* La1 Ni4 Y2 Zn2 (space group C2/m, no. 12), (010) facet, d_slab = 6.2 Å: r2SCAN density of states within about 0.2 eV of the Fermi level 0.676 states/eV per atom
* Ag5 Mg4 Zr1 (space group P4/mmm, no. 123), (110) facet, d_slab = 4.5 Å: mBEEF density of states within about 0.2 eV of the Fermi level 0.676 states/eV per atom